Simulation summary

We ran r2SCAN meta-GGA on the (201) surface of Sc5Cu2 (C2/c) and found that its work function φ is 3.40 eV.

When the (310) facet of Fe4MnSiB2 (I4/mcm) is calculated with r2SCAN meta-GGA, the work function φ is 4.52 eV.

We ran r2SCAN meta-GGA on the (10-10) facet of V2CP MAX phase and found that its work function φ is 4.78 eV.

When the (310) facet of A15 V3Sb (Pm-3n) is calculated with r2SCAN meta-GGA, the work function φ is 4.02 eV.

We ran r2SCAN meta-GGA on the (010) facet of Ni8Co4Fe (C2/m) and found that its work function φ is 4.70 eV.

When the (110) surface of Zr6PtSn (Pm-3) is calculated with r2SCAN meta-GGA, the work function φ is 3.24 eV.

When the (103) facet of MoTiZr (Imma) is calculated with r2SCAN meta-GGA, the work function φ is 3.69 eV.

When the (113) facet of SnPd5Sc (P4/mmm) is calculated with r2SCAN meta-GGA, the work function φ is 4.54 eV.

When the (110) surface of Ti3TlN (Pm-3m) is calculated with r2SCAN meta-GGA, the work function φ is 3.67 eV.

We ran r2SCAN meta-GGA on the (110) facet of InCu2Mg6 (Immm) and found that its work function φ is 3.84 eV.

When the (111) facet of InNiHo2 (Cmcm) (no spin) is calculated with r2SCAN meta-GGA, the work function φ is 3.51 eV.

We ran r2SCAN meta-GGA on the (100) facet of Hf3P (P42/n) and found that its work function φ is 3.44 eV.

We ran r2SCAN meta-GGA on the (011) facet of AuPdY (Cmcm) and found that its work function φ is 3.62 eV.

We ran r2SCAN meta-GGA on the (013) surface of NbFeP (Pnma) (no spin) and found that its work function φ is 4.20 eV.

When the (001) surface of ScWSi (Pnma) is calculated with r2SCAN meta-GGA, the work function φ is 3.76 eV.

We ran r²SCAN+rVV10 on the (40-1) facet of BiAg3Te4 (C2/m) and found that its work function φ is 4.21 eV.

When the (20-1) surface of Li3LaPt2 (C2/m) is calculated with r2SCAN meta-GGA, the work function φ is 2.68 eV.

When the (001) surface of MgPd2Al (P4/mmm) is calculated with r2SCAN meta-GGA, the work function φ is 3.29 eV.

When the (111) facet of Ir2LaGe2 (P4/nmm) is calculated with r²SCAN+rVV10, the work function φ is 4.17 eV.

We ran r2SCAN meta-GGA on the (12-1) facet of Al4W11 (P-1) and found that its work function φ is 4.96 eV.

When the (011) facet of Pd6S (P21/c) is calculated with r2SCAN meta-GGA, the work function φ is 5.09 eV.

We ran r2SCAN meta-GGA on the (001) facet of SnFe5 (C2/m) and found that its work function φ is 4.45 eV.

When the (211) surface of C15 HfFe2 (Fd-3m) is calculated with r2SCAN meta-GGA, the work function φ is 3.93 eV.

We ran r2SCAN meta-GGA on the (311) surface of C15 CaPt2 (Fd-3m) and found that its work function φ is 3.72 eV.

We ran r2SCAN meta-GGA on the (112) facet of HgTh2 (I4/mcm) and found that its work function φ is 3.46 eV.

When the (041) facet of Ru5Si3 (Pbam) is calculated with DFT (PBEsol), the work function φ is 4.92 eV.

When the (112) facet of Mn3Si4 (I4/mmm) is calculated with r2SCAN meta-GGA, the work function φ is 4.87 eV.

We ran DFT (PBEsol) on the (10-11) facet of In3Sr (P63/mmc) and found that its work function φ is 3.67 eV.

When the (001) facet of AlZr4C2 (Cmcm) is calculated with DFT (PBEsol), the work function φ is 3.64 eV.

We ran DFT (PBEsol) on the (041) surface of YSn2 (Cmcm) and found that its work function φ is 4.24 eV.

When the (211) facet of Ga2V3N (P4132) is calculated with r2SCAN meta-GGA, the work function φ is 3.94 eV.

We ran r2SCAN meta-GGA on the (100) facet of SnNi4Sc (F-43m) (no spin) and found that its work function φ is 3.68 eV.